Formula & Symmetry & Functional & Static dielectric constant κ & experimental value \\
\hline
rock-salt KCl & Fm-3m & GGA-PBEsol & 5.2 & static permittivity 4.8 (293 K, 1 MHz to 10 GHz) \\